DFT results

| Compound | System | Method | Remark | Reaction energy of the conversion [eV] |
|---|---|---|---|---|
| m-HfO₂(1̄11), clean surface | reaction Hf* + TiCl4(g) → [1 Ti in Hf's place]* + HfCl4(g) at a top Hf atom (originally bonded to 6 O), 1.31 nm^2 surface supercell | r²SCAN+rVV10 | not checked against measurements | 0.73 |
| bare bixbyite In2O3(111) | reaction In* + Al(C2H5)3(g) → [1 Al in In's place]* + In(C2H5)3(g) at a top In atom (originally bonded to 5 O), 1.78 nm² cell | RPBE//r²SCAN+rVV10 | not checked against measurements | -1.84 |
| bare (0001) surface of α-Al₂O₃ | reaction Al* + SiF4(g) → [1 Si in Al's place, with 1 F adsorbed]* + AlF3(g) at a top Al atom (originally bonded to 3 O), 1.37 nm^2 surface supercell | r²SCAN+rVV10 | not checked against measurements | -0.75 |
| TiO₂ (rutile, P4₂/mnm, clean (110) surface) | reaction Ti* + HfCl4(g) → [1 Hf in Ti's place]* + TiCl4(g) at a top Ti atom (originally bonded to 5 O), 1.15 nm^2 surface supercell | HSE06-D3(BJ)//r²SCAN+rVV10 | not checked against measurements; sensitive to the slab's thickness | 0.04 |
| Ga₂O₃(010) (β phase, bare surface) | reaction Ga* + BF3(g) → [1 B in Ga's place]* + GaF3(g) at a top Ga atom (originally bonded to 3 O), 1.37 nm^2 surface supercell | HSE06-D3(BJ)//r²SCAN+rVV10 | not checked against measurements; the surface is metastable, as it has a lower form | 0.76 |
| bare (111) facet of bixbyite-structured Y₂O₃ | reaction Y* + MoF6(g) → [1 Mo in Y's place, with 3 F adsorbed]* + YF3(g) at a top Y atom (originally bonded to 5 O), 1.94 nm^2 surface supercell | RPBE//r²SCAN+rVV10 | not checked against measurements | -5.28 |
| bare (100) facet of MgO | reaction Mg* + SiF4(g) → [1 Si in Mg's place, with 2 F adsorbed]* + MgF2(g) at a top Mg atom (originally bonded to 5 O), 1.41 nm^2 surface supercell | r²SCAN+rVV10 | not checked against measurements | 2.54 |
| bare wurtzite ZnO(10-10) | reaction Zn* + BF3(g) → [1 B in Zn's place, with 1 F adsorbed]* + ZnF2(g) at a top Zn atom (originally bonded to 3 O), 1.34 nm² cell | ωB97M-V//r²SCAN+rVV10 | not checked against measurements | 0.58 |